[CrO₂(O₂)(H₂O)] in aqueous solution, roughly trigonal bipyramidal, singlet, ligand bound by 2 O; ligand, in any protonation state: peroxide by ωB97M-V/SMD//B3LYP-D4 with no outer waters -> lowest Wiberg bond order from Cr to the ligand's O 0.65, highest Wiberg bond order from Cr to the ligand's O 0.74, min. WBI(Cr=O) 1.78, WBI_max(Cr=O) 1.79, Cr–O(H2O) WBI 0.34
[Cr(HO₂)₂(OH)(H₂O)₃] in aqueous solution, octahedral, quartet, ligand bound by 2 O, protonated at O ×2; ligand, in any protonation state: peroxide by ωB97M-V/SMD//B3LYP-D4 with no outer waters -> lowest Wiberg bond order from Cr to the ligand's O 0.54, highest Wiberg bond order from Cr to the ligand's O 0.56, Cr–hydroxido Wiberg BO 0.55, minimum chromium–water Wiberg bond index 0.23, maximum Cr–OH₂ Wiberg bond index 0.24